Na2PdAs2 (P21/c) was studied in r2SCAN+rVV10, where its crystal density equals 5.07 g/cc and its E_coh per atom equals 3.12 eV per atom.
Within PBE, hexagonal Cr4CN3 (P-6m2) is found to have a V/N of 8.1 Å³ per atom.
cubic BaNi3Sb3 (Pm-3) was studied in r²SCAN, where its V/N equals 23.8 Å³ per atom.
PbCu(OH)4·H2O (P1) was studied in r²SCAN, where its max. atomic moment equals 0.67 μB, its saturation magnetisation μ_0M_s equals 0.00 T and its energy gain of the FM state over the most stable alternative spin configuration equals -1 meV per magnetic atom.
Within r2SCAN+rVV10, rhombohedral Eu3SnTeI6 (R3m) is found to have a crystal density of 5.54 g/cc, a formation energy ΔEcp relative to the most competing phases of 108 meV/atom and an E_coh per atom of 3.45 eV per atom.
Within the learned potential PET-OMATPES, at its own relaxed structure and not DFT's, triclinic MnAs2O5 (P1) is found to have a volume from machine-learning force field relaxation without DFT refinement of 15.32 Å³ per atom, a ML-potential formation energy at its own relaxed geometry of -1.494 eV per atom and an energy above the hull after geometry optimization with a machine-learning force field alone of 46 meV/atom.
Within r2SCAN+rVV10, trigonal CsLaO2 (P-3m1) is found to have a bulk modulus B of 39 GPa.
cubic Li3PS4 (P-43m) was studied in HSE06, where its calculated Eg equals 4.24 eV.
cubic MnRhPdSn (F-43m) was studied in r²SCAN, where its enthalpy of formation equals -0.52 eV per atom.
Within HSE06, CsPdF3 (Pm-3m) is found to have a calculated Eg of 3.63 eV.
triclinic Li4GeO4 (P-1) was studied in r²SCAN, where its magnetic moment per atom equals 0.00 μ_B/atom.
Within HSE06, cubic IrTeBr (F-43m) is found to have a calculated direct band gap of 1.65 eV.